DFT results

* La4Ni3PtO10 in P-1: HSEsol largest local magnetic moment (spin contribution) 1.707 μB
* tetragonal Sr2CaRuO6 in I4/m, No. 87: HSE largest local magnetic moment (spin contribution) 1.190 μB
* monoclinic H4CrO2Cl2 in C2/m, No. 12, 120-degree spiral spin configuration: DFT-LDA largest local magnetic moment (spin contribution) 3.627 μB, energy relative to the ferromagnetically initialized state -23.77 meV per Cr atom
* orthorhombic V4CdO10 in Amm2, No. 38: HSE largest local magnetic moment (spin contribution) 0.776 μB
* tetragonal Sr2Fe2OSe2F2 in I4/mmm, No. 139, FM: AM05+U largest local magnetic moment (spin contribution) 3.649 μB
* tetragonal europium diselenide (EuSe2) in P4/nmm, No. 129: HSEsol largest local magnetic moment (spin contribution) 6.476 μB
* KMnVF6 in P312: HSE largest local magnetic moment (spin contribution) 4.651 μB
* rhombohedral CoHfF6 in R-3, No. 148: HSE largest local magnetic moment (spin contribution) 2.794 μB
* monoclinic VHf2SeS5 in Cm, No. 8: HSE largest local magnetic moment (spin contribution) 1.113 μB
* monoclinic Na2NiPbO4 in P2/m, No. 10: DFT-LDA largest local magnetic moment (spin contribution) 1.504 μB
* C4H12CuN2O4 in P21/c, at 0.5 GPa: optB86b-vdW+U largest local magnetic moment (spin contribution) 0.678 μB
* monoclinic MnPdSeS3 in Cm, No. 8, +1.6% strain along [010], no Poisson relaxation: r²SCAN+rVV10 largest local magnetic moment (spin contribution) 3.233 μB, E(ε) − E(0) 1.936 meV/atom, uniaxial stress σ (positive in tension) 2.152 GPa
* LaV2O6 in C2/m, +3% biaxial strain in the (010) plane: vdW-DF2 largest local magnetic moment (spin contribution) 0.505 μB, E(ε) − E(0) 5.885 meV/atom, average in-plane stress (tensile positive) 2.080 GPa
* breathing pyrochlore CuInCr4Se8, UUDD spin arrangement: r²SCAN largest local magnetic moment (spin contribution) 2.841 μB, energy relative to the ferromagnetically initialized state 46.66 meV per Cr atom
* Li2BaCrO4 in I-42m, spins up-down-up-down: TPSSh largest local magnetic moment (spin contribution) 1.771 μB
* ZnCo2Cr2O8 in P21: PBE+U largest local magnetic moment (spin contribution) 2.660 μB